crystal & space group & system & theory & remark & result \\
\hline
MnRb$_{2}$CsO$_{4}$ & I$\bar{4}$ & in the unit cell of CsRb$_{2}$ReO$_{4}$ & PBEsol+U & - & net moment 0.2 μB per atom \\
Ti$_{2}$YN$_{3}$ & I4/mmm & biaxial ε$_{∥}$ = +2%, (001) plane & r2SCAN & - & lattice constant a 3.256 Å; lattice constant c 13.18 Å; density 5.387 g/cm³; mean distance to the nearest neighbour 2.088 Å; shortest distance from Y to its first shell of neighbours 2.302 Å; longest distance from Y to its first shell of neighbours 2.332 Å \\
monoclinic CBr4 & C2/c & at 2 GPa & HSE06+D3(BJ) & - & lowest optical phonon at the zone centre (negative if imaginary) 19.02 cm⁻¹ \\
AlAu$_{2}$Zr & P6$_{3}$/mmc & - & EAM (force field) & - & shear modulus (Hill average) 13.75 GPa; Young's modulus (Hill average) 39.37 GPa; elastic constant C11 105.3 GPa; elastic constant C12 92.57 GPa; elastic constant C13 76.65 GPa; elastic constant C33 172.1 GPa \\
RuAsS & P2$_{1}$ & - & PET-OMat-S (machine-learned potential) & - & volume 17 Å³ per atom \\
C5H5BrClN & Pca21 & at 1 GPa & LDA & doubtful & hole mass (harmonic mean over directions) 3.509 m_e \\
Hf$_{6}$CO$_{2}$ & P$\bar{3}$1m & - & PBEsol & - & bulk modulus 182 GPa \\
Hg$_{2}$TlNaSb$_{2}$ & P$\bar{3}$m1 & - & vdW-DF2 & - & elastic constant C44 5.59 GPa; Poisson's ratio (Hill average) 0.351; longitudinal speed of sound in a polycrystal 2.003 km/s; transverse speed of sound in a polycrystal 0.960 km/s; elastic Debye temperature 98.68 K \\